Calculated properties

Task: estimate the HSE06 hybrid DFT result for TiMo5Ge2 [P-4m2].
Answer: calculated E_gap 0.00 eV

Q: What does r2SCAN meta-GGA give for ordered Sc0.5In0.5N [P2/m]?
A: The average distance from the In site to its 6 nearest neighbors is 2.320 Å.

Q: What does DFT (PBEsol) give for Sr2PtO4 [Imma] (remark: doubtful)?
A: The static dielectric constant ε0 is 10.6.

Q: What does Tersoff (force field) give for SC16 GaAs?
A: The lowest optical phonon frequency at Γ (imaginary shown as negative) is 74.43 cm-1.

Q: What does PET-OMAD-S (machine-learned potential) give for BaPtSe [P6_3/mmc]?
A: The elastic stiffness c44 is 28.82 GPa, the ν (Hill average) is 0.312, the vL (polycrystal) is 3.450 km/s, the shear sound speed (polycrystalline) is 1.804 km/s and the elastic Debye temperature θD is 205.8 K.

Q: What does DFT (PBEsol) give for Mg2Cd5Se7 [R3m]?
A: The volume is 27.6 Å^3/atom.

Q: What does Stillinger-Weber (force field) give for CdZn3SeTe3 [Amm2]?
A: The lowest optical phonon frequency at Γ (imaginary shown as negative) is 61.34 cm-1.

Q: What does r2SCAN meta-GGA give for FrLi3S2 [P-3m1] (under biaxial strain of +2% in the (10-10) plane, other dimensions fixed)?
A: The mean nearest-neighbor separation is 2.519 Å, the shortest center-to-vertex distance in the S coordination polyhedron is 2.235 Å and the largest S–ligand distance in the first coordination shell is 2.235 Å.

Q: What does PET-OMAD-S (machine-learned potential) give for BeZnSe2 [Pmn21]?
A: The E_form is -0.73 eV atom⁻¹.

Task: estimate the r2SCAN meta-GGA result for In3NP2 [Imm2] (remark: without LO-TO splitting).
Answer: highest-frequency Γ mode without LO–TO splitting 512 cm-1

Q: What does MACE-MPA-0+D3(BJ) (machine-learned potential) give for CdSc2O4 [Fd-3m]?
A: The E_form is -3.04 eV atom⁻¹.

Q: What does DFT-LDA give for CsNa2Bi [Pmmn]?
A: The volume is 37.6 Å^3/atom.

Q: What does mBEEF give for Mn2IrIn [F-43m] (remark: not the ground state)?
A: The E_form is -0.16 eV atom⁻¹.

Q: What does PET-OMat-S (machine-learned potential) give for CrIr [P4/mmm]?
A: The Γ-point frequency of the computational cell's topmost phonon branch is 229.0 cm-1.

Task: estimate the HSE06 hybrid DFT result for Li2TlI3 [P-4m2] (at a pressure of 1 GPa).
Answer: calculated E_gap 3.58 eV

Task: estimate the MS2 result for CrB-type YSi (uniaxial ε_[010] = -4.5%, ε⊥ = 0).
Answer: electronic DOS in a window of about ±0.2 eV centered on the Fermi energy 0.496 states/eV per atom and average band velocity magnitude at EF 4.590 10⁵ m/s

Task: estimate the PET-OMat-S (machine-learned potential) result for ordered Ca2AuAs0.5P0.5 [P2/m] (remark: without LO-TO splitting).
Answer: highest-frequency Γ mode without LO–TO splitting 257 cm-1

Q: What does DFT (PBEsol) give for Al3BP3As [Pmm2] ((001)-plane biaxial strain: -1%)?
A: The volume is 18.3 Å^3/atom.

Q: What does PBEsol+D3(BJ) give for CaBeAsH [P3m1]?
A: The E_form is -0.81 eV atom⁻¹.

Q: What does HSE06 hybrid DFT give for MgY3O [Pm-3m]?
A: The lowest optical phonon frequency at Γ (imaginary shown as negative) is 131.7 cm-1.

Task: estimate the DFT (PBEsol) result for MgV2Te4 [C2/m].
Answer: G_VRH 28.73 GPa, Hill-averaged Young's modulus 72.68 GPa, largest single-site spin moment (m_max) 1.986 μ_B, ν (Hill average) 0.265, vL (polycrystal) 3.825 km/s and shear sound speed (polycrystalline) 2.163 km/s

Task: estimate the r2SCAN+D3(BJ)-ATM result for MgZr2Ir3 [P4/mmm].
Answer: volume 16.9 Å^3/atom

Task: estimate the MS-PBEl result for ZrVInC [P-3m1].
Answer: electronic DOS in a window of about ±0.2 eV centered on the Fermi energy 0.555 states/eV per atom

Q: What does HISS+SOC give for ZrTiAs2O [C2/m]?
A: The calculated E_gap is 0.00 eV.